First-principles data

1. HoNd₂Tl₃S₆ in C2/m: r2SCAN+rVV10 electron effective mass along a direction 2° from [100] 0.65 m_e, electron effective mass along the b axis 0.82 m_e, electron effective mass me* at 2° from the (001) normal 5.0 m_e
2. LaAsO₃ in P2₁/c: r2SCAN electron effective mass m* along a direction tilted 2° from the reciprocal axis a* 0.72 m_e, effective mass of electrons at an angle of 2° to the crystallographic c axis 1.7 m_e, electron effective mass along the b axis 7.0 m_e
3. Y₂ErLi₃Te₆ in C2/m: r2SCAN+rVV10 electron effective mass me* along the a direction 0.37 m_e, electron effective mass along the b axis 0.37 m_e, electron effective mass perpendicular to the ab plane 0.50 m_e
4. (H₃O)C₂O₂Cl₃·5H₂O in P1̄: r2SCAN+rVV10 electron effective mass me* at 15° from the (001) normal 20 m_e